Within HSE06, SrTiGeO₅ in P2₁/c is found to have a calculated direct gap Eg^dir of 4.72 eV.
SrGa(BO₃)F₂ in P6̄2c was studied in an optimally tuned hybrid (PBE-based, with a spin-orbit correction), where its calculated energy difference ΔEg between the smallest direct and fundamental band gaps using the optimally tuned (OT) hybrid equals 0.23 eV.
the Er-Mn-Ni compound ErMnNi₄ in F4̄3m was studied in r²SCAN, from the optical spectrum, where its free-carrier plasma energy equals 3.64 eV.
Within r²SCAN+rVV10, beta-diniobium nitride (wavelength: 747, thickness: 10) is found to have a plasma energy (minimum over polarisation directions) of 3.58 eV, a second-largest principal plasma energy ħω_p as a fraction of the largest of 0.79, a R(747 nm) of 58 %, a quasi-static Q_LSPR (−ε1/ε2) at 747 nm of 0.00, a L* of 79 and an a* of 1.
Bi₂TeS₂ in R3m was studied in strained cells' levels (r²SCAN, without spin-orbit coupling), where its deformation potential constant E1 for electrons equals 4.2 eV.
Within HSE06, Li₂CrO₄ (lithium chromate) in Pmn2₁ is found to have a calculated direct gap Eg^dir of 4.52 eV.
Within phonons at Γ and the response to a field (r²SCAN+rVV10), Mg₂Ga₂Te₂S₃ in P3̄m1 (temperature: 600, bands: hse06, carriers: holes, doping: 19) is found to have a static permittivity entered in the AMSET transport calculation of 12.2 and an effective phonon energy for polar optical scattering of 34 meV.
Ba₅OS₄ in R3̄m was studied in rev-vdW-DF2, where its average volume per atom equals 29.8 Å^3/atom.
In the lab, Y2Fe17 (Th2Ni17 type, P63/mmc) shows a density of 7.266 g/cm³ (X-ray density). Th2Zn17-type Y₂Fe₁₇ was studied in r²SCAN, where its D_calc equals 7.16 g cm⁻³, its E_compound − E_competing phases equals 12 meV/atom, its cohesion energy equals 4.61 eV/atom and its D(EF) equals 0.49 per eV per atom.
As measured, Sr3Al2O6 (Pa-3) has a band gap of 6.3 eV. Within HSE06, Sr3Al2O6 in I4/mmm is found to have a calculated direct gap Eg^dir of 3.90 eV, a calculated electronic band gap Eg with SOC included of 3.68 eV, a D_calc of 4.85 g cm⁻³ and an E_compound − E_competing phases of 56 meV/atom.
calcium vanadium oxide (Ca₃V₁₀O₂₅) in P1 was studied in r²SCAN+U with the gap of HSE06, with independent particles, where its film k at 365 nm equals 0.37 and its refractive index n of the film at 365 nm equals 2.02.
Within the Boltzmann equation for a metal (on r²SCAN's electron-phonon coupling, with PBEsol's spin-orbit correction), the Ca-Zr-Ir compound CaZr₂Ir₂ in I4/mmm (spin-orbit: if heavy) is found to have a phonon-limited electrical resistivity at 300 K of 40.62 μΩ·cm, a minimum over directions of the phonon-limited resistivity ρ at 300 K (r2SCAN, with SOC correction if any) of 28.20 μΩ·cm, a resistivity anisotropy ρ_max/ρ_min (r2SCAN, with any spin-orbit correction) of 12.08, an electron mean free path λ at 300 K (r2SCAN, with any SOC correction) of 4.7 nm, a Drude relaxation time at 300 K (r2SCAN, with any spin-orbit correction) of 10.5 fs and a r2SCAN square-wire resistivity ρ (w = 8 nm, T = 300 K, any SOC correction included) of 37.6 μΩ·cm.
Within derived from AMSET without the carriers' screening of phonons (r²SCAN's bands fitted to HSE06's, with spin-orbit coupling), and from the phonons' Boltzmann equation (r²SCAN+rVV10), chalcopyrite CuAlS2 in I-42d is found to have an n-type zT_max at 600 K with κ_lat extrapolated from 300 K of 0.3.
Nb6Co16Si7 in Fm-3m was studied in r²SCAN, where its maximum local magnetic moment equals 1.23 Bohr magnetons, its magnetization equals 0.00 T, its absolute spin polarisation at the Fermi level equals 0.00 % and its ferromagnetic stabilization energy relative to the lowest competing magnetic order equals -19 meV per magnetic atom.
Within r²SCAN, a (031)-oriented surface of Tm-Mn-Al compound TmMn₆Al₆ in Imm2 is found to have a surface energy γ of 1.68 J m⁻².
magnesium zinc oxide (MgZn₃O₄) in Cm was studied in r²SCANh, of the electrons alone, at long wavelengths, where its n_max − n_min equals 0.016 and its RI equals 1.886.
Within Boltzmann equation in the hybrid HSE06, yttrium aluminum nitride (YAl₂N₃) in Cmc2₁ is found to have a coherence (tunnelling) conductivity normalised to total κL at 300 K (HSE06 + BTE) of 1.30 %, a ratio of largest to smallest principal lattice thermal conductivity at 300 K from the phonon Boltzmann equation at the HSE06 level of 1.39, a phonon thermal conductivity κph in the direction where it is lowest, from the Boltzmann equation with HSE06 at 300 K of 15.80 W m⁻¹ K⁻¹, an avg. phonon linewidth/frequency (300 K, BTE, HSE06) of 0.78 %, a direction-averaged lattice thermal conductivity κ_lat at 300 K from the HSE06 phonon BTE of 18.68 W m⁻¹ K⁻¹ and a directionally averaged HSE06 κL at 300 K with 20 nm grains of 5.26 W m⁻¹ K⁻¹.
chalcopyrite copper indium sulfide was studied in an optimally tuned hybrid (PBE-based), where its tuned amount of Fock exchange in the short range equals 25.0 % and its Wannier spread Ω of the orbital used for tuning equals 3.80 Å².
the Cs-Zn-Bi compound CsZnBi in P4/nmm was studied in r²SCAN+rVV10, where its net magnetic moment μ equals 0.00 μB per atom.
scandium nickel germanide (ScNi₂Ge) in Fm3̄m was studied in r²SCAN, where its D_calc equals 7.34 g cm⁻³, its E_compound − E_competing phases equals 120 meV/atom, its cohesion energy equals 4.83 eV/atom and its D(EF) equals 0.54 per eV per atom.
A (112)-oriented surface of Zr-Bi compound Zr₃Bi in I4̄ was studied in r²SCAN, where its surface energy γ equals 1.39 J m⁻².
Within Eliashberg theory (on r²SCAN's linear response, with PBEsol's spin-orbit correction), the Y-Pt-In compound YPt₂In in P6₃/mmc is found to have a λ × mean-squared phonon energy from r2SCAN (SOC correction included, if any) of 73 meV² and a logarithmic average phonon frequency ω_log in r2SCAN, including any spin-orbit correction of 10.5 meV.
CdRh2O4 in Fd-3m (temperature: 300) was studied in PBEsol, where its c-axis lattice thermal conductivity at 300 K (BTE, PBEsol) equals 22.04 W m⁻¹ K⁻¹.
anti-K2NiF4-type K₄OBr₂ was studied in r²SCAN, where its phonon frequency ω of the strongest Raman-active mode with ω > 50 cm⁻¹ equals 165 cm^-1, its Raman scattering efficiency of the strongest peak above 50 cm⁻¹ equals 81.8 10⁻⁹ per cm and steradian, its combined scattering efficiency of all Raman peaks above 50 cm⁻¹ (longitudinal optical phonons omitted) equals 86.0 10⁻⁹ per cm and steradian, its area of the dominant Raman line normalised to that of the whole spectrum equals 95 % and its maximum zone-center phonon frequency without the nonanalytic correction equals 288 cm^-1.